Calculated properties

Calculations on single K adatom on a freestanding 1T-SnSe2 monolayer with rev-vdW-DF2 (remark: depends on the cell's size; not checked against measurements) yield a binding energy of the free neutral atom to the sheet (positive if bound) of 2.90 eV.
With r2SCAN+rVV10, we obtain for an extra Ni atom on the Se side of free-standing Janus monolayer MoSSe in the 2H phase (remark: not checked against measurements) a binding energy of the free neutral atom to the sheet (positive if bound) of 2.74 eV.
With r2SCAN+rVV10, we obtain for an adatom of N on free-standing monolayer GaSe (remark: the same atoms are lower as another defect; not checked against measurements) a binding energy of the free neutral atom to the sheet (positive if bound) of 1.21 eV.
Calculations on a single Ni atom adsorbed on a free-standing 2H-MoS2 monolayer at +2% biaxial strain with rev-vdW-DF2 (remark: not checked against measurements) yield a binding energy of the free neutral atom to the sheet (positive if bound) of 3.50 eV.